DFT results

formula  symmetry  functional  energy of formation [eV per atom]  measured
Mn3Rh2Pt  P-3m1  r2SCAN meta-GGA  -0.54  -
Li2NiCr(PO4)2  P21/m  r2SCAN+U  -2.33  -
Sc3RuRh2Ga3  P-62m  r2SCAN meta-GGA  -0.82  -
La2Ni4AuP3  P-4m2  r2SCAN meta-GGA  -0.87  -
K2Y2NpSe6  C2/m  r2SCAN+rVV10  -1.92  -
Zn(NH3)2Cl  C2/c  r2SCAN+rVV10  -0.50  -
USc2C3  Immm  r2SCAN meta-GGA  -0.58  -
Y2ZnSn  P21/m  r2SCAN meta-GGA  -0.65  -
Ca2IrCdN  P4/mmm  r2SCAN meta-GGA  -0.66  -
BaCa2  Fd-3m  r2SCAN meta-GGA  0.01  -
Sc4CoRhCu2  R-3m  r2SCAN meta-GGA  -0.46  -
Pt2As  C2/m  r2SCAN meta-GGA  -0.22  -
CoS  P4/nmm  r2SCAN+rVV10  -0.36  CoS (P63/mmc): formation enthalpy -82.8 kJ/mol
Sc6Ni5Sn  Cmmm  r2SCAN meta-GGA  -0.45  -
NiRh2Ir  Pmmm  r2SCAN meta-GGA  0.01  -
NaBaBSe3  C2/m  r2SCAN+rVV10  -1.26  -